[rev-vdW-DF2] WMo₂SSe₅ (Cm, no. 8), ultrathin sheet, 1 layer: electron effective mass m* = 0.54 m₀
[DFT (r2SCAN)] Mg2CdHgSe4 (P3m1): electron effective mass m* = 0.12 m₀
[mTASK] Hf2FePtSb2 (I-42d) (remark: doubtful): electron effective mass m* = 2.33 m₀
[DFT (PBEsol)] Ag₂AlGaTe₄ (I-4, no. 82): electron effective mass m* = 0.07 m₀
[DFT (r2SCAN)] YSc₂N₃ (P4/nmm, no. 129) (remark: doubtful): electron effective mass m* = 0.24 m₀
[SG4] Mo₄TeS₇ (R3m, no. 160): electron effective mass m* = 0.69 m₀
[mBEEF] CsRbAg₆Te₂S₂ (Cm, no. 8): electron effective mass m* = 0.56 m₀
[rev-vdW-DF2] In₂Sb₄S₈ClF (Cm, no. 8): electron effective mass m* = 0.34 m₀
[DFT (r2SCAN)] Ga₈P₂As₄BiSb (I-42m, no. 121): electron effective mass m* = 0.04 m₀
[r²SCAN+D3(BJ)] In₂TeSe (P-3m1, no. 164), ultrathin sheet, 1 layer: electron effective mass m* = 0.19 m₀
[DFT (PBEsol)] P2WO8 (P-3m1): electron effective mass m* = 0.57 m₀
[DFT (r2SCAN)] AgZnInSe₃ (Cm, no. 8): electron effective mass m* = 0.08 m₀
[r²SCAN+D4] Li₄CuNBr₂ (Immm, no. 71) (remark: doubtful): electron effective mass m* = 0.45 m₀
[DFT (r2SCAN)] SrCrO4 (Imma): electron effective mass m* = 2.44 m₀
[DFT (r2SCAN)] GaAl4As2Sb3 (I-4m2) (remark: doubtful): electron effective mass m* = 0.25 m₀
[HISS] Mn₃PtS₈ (R-3m, no. 166), ultrathin sheet, 1 layer: electron effective mass m* = 0.49 m₀
[hybrid DFT (HSE06)] Cs₂KRbTe₆ (Cm, no. 8): electron effective mass m* = 0.41 m₀
[DFT-LDA] Rb₂ZrBr₅Cl (I4mm, no. 107) (remark: doubtful): electron effective mass m* = 0.97 m₀
[hybrid DFT (HSE06)] Mg₃SeTe₂ (Cc, no. 9): electron effective mass m* = 0.19 m₀
[DFT (PBEsol)] Na3LiS4 (C222): electron effective mass m* = 0.65 m₀
[DFT (r2SCAN)] MoWOsTe₄ (P-1, no. 2): electron effective mass m* = 0.73 m₀
[DFT (r2SCAN)] CsRbZn₂P₂ (P-3m1, no. 164): electron effective mass m* = 0.40 m₀
[GLLB-SC] epsilon-indium monoselenide (P-6m2, no. 187), ultrathin sheet, 1 layer: electron effective mass m* = 0.20 m₀
[DFT (r2SCAN)] Al2B4AsP3Sb2 (Cm) (remark: doubtful): electron effective mass m* = 0.46 m₀
[BLYP+D3] CdGa₂GeN₄ (I-42m, no. 121): electron effective mass m* = 0.11 m₀
[DFT (r2SCAN)] Sc₄Li₃AgSe₈ (I-4, no. 82): electron effective mass m* = 0.77 m₀
[DFT (r2SCAN)] Sr₃Sn₂GeF₁₈ (R32, no. 155): electron effective mass m* = 0.72 m₀
[HISS] CdZn₃Se₂Te₂ (P3m1, no. 156): electron effective mass m* = 0.14 m₀
[HSEsol] LaH₂I (R-3m, no. 166), ultrathin sheet, 2 layers: electron effective mass m* = 1.05 m₀
[HSE06+D3] scandium(III) sulfide (P-3m1, no. 164), ultrathin sheet, 2 layers: electron effective mass m* = 0.72 m₀
[r²SCAN+D3(BJ)] HfSnS4 (C2/c): electron effective mass m* = 0.60 m₀
[DFT (PBEsol)] BeZn₂S₃ (Imm2, no. 44): electron effective mass m* = 0.23 m₀